First-principles data

Compound  System  Functional  Remark  Desorption energy (E_des) of the etch product [eV]
fluorinated monoclinic HfO2(-111), with 18.3 F per nm²  reaction Hf(CO)2* + 4 F* → Hf vacancy + HfF4(CO)2(g) at a top Hf atom (originally bonded to 6 F; already out on the surface, 6.3 Å from its lattice site), in a rebuilt form of the surface, 1.31 nm² cell  r2SCAN+rVV10  not checked against measurements; the surface has many rebuilt forms, and lower ones may exist; the surface is metastable, as it has a lower form  2.97
(0001) surface of fluorinated α-Al2O3, 15.3 F atoms/nm²  reaction Al(CH3COO)2* + F* → Al vacancy + AlF(CH3COO)2(g) at a top Al atom (originally bonded to 3 O and 3 F), 1.37 nm² supercell  HSE06-D3(BJ)//r2SCAN+rVV10  not checked against measurements  2.79